Calculated properties

ωB97M-V/C-PCM//B3LYP-D4 run on SiF3-NHSi(OH)3 + H2O reaction in aqueous solution (Si–N cleavage, silicon nitride cluster model), +3 explicit H2O, pure H2O, associative (remark: this method missed its lab check; the change with temperature is unreliable; ωB97M-V's Si-N barriers are far below those from measured etch rates) finished: log10(k_Eyring/s⁻¹) per bond at 80 °C in pure water = 7.5, log10(k_Eyring/s⁻¹) per bond at 160 °C in pure water = 6.7
ωB97M-V/C-PCM//B3LYP-D4 run on aqueous-phase oxidation of the Si-H bond of an edge SiH-H unit of a Si₁₀ cage cut from crystalline silicon and terminated with H, as on Si(100), by HF-containing H2O2, 3 extra explicit H2O, preassociated etchant at 1 mol/L, concerted oxidation (remark: this method missed its lab check; the change with temperature is unreliable) finished: log10 of the reaction rate per bond in 1/s from the Eyring equation at 80 °C with the preassociated etchant complex at 1 M = -10.4